Computed values

Formula & System & Theory & Remark & Gibbs free energy barrier at 80 °C (largest rise from the reactants or any preceding minimum) [kJ/mol] & per-bond log10 TST rate (rate in s⁻¹) for 1 M etchant at T = 80 °C \\
\hline
aqueous reaction of OH⁻ with the borosilicate glass model cluster Si(OH)3-OB(OH)3⁻ to break the Si-O bond & 3 further explicit waters, etchant at 1 mol/L, associative path & ωB97M-V/SMD//B3LYP-D4 & this method missed its lab check; the change with temperature is unreliable; continuum solvation is poor at so high a charge & 69.8 & 2.5 \\